First-principles data

[rev-vdW-DF2] ring opening of adsorbed cyclo[CCHCHCHCHCH] to CHCHCHCHCCH* on Mo(111) (remark: this method missed its lab check): activation energy from the adsorbed reactant = 0.55 eV
[optB88-vdW//rev-vdW-DF2] the reaction RuO(C6H6)* → Ru(C6H6)* + O* on Ru(10-15) (remark: the same calculation in rev-vdW-DF2 missed its lab check; a bond is so stretched that an adsorbate may be little more than its pieces; the barrier may be too low, as DFT didn't follow the whole path): activation energy from the adsorbed reactant = 0.19 eV